formula	space group	case	method	WF [eV]
monoclinic Ni2Cu3	C2/m, no. 12	(1 0 0) slab, 7.2 Å thick film	LDA	5.15